DFT results

Mg6B14O26(SO4) in R3, rhombohedral | DFT (r2SCAN) | volume: 9 Å³ per atom
RbTaNb2O8 in P2/c | DFT (r2SCAN) | net magnetic moment μ: 0.0 μ_B/atom
Y6SiTe7 in P-1 | r2SCAN+rVV10 | density ρ: 5.33 g/cm3 | ΔE vs. competing phases: 16 meV per atom | atomization energy per atom: 5.03 eV per atom
Cu2SiTe3 in Cc, monoclinic, hydrogen interstitial defect (H_i) | r2SCAN, against HSE06's band edges | formation energy of H_i⁺ at the VBM: 1.55 eV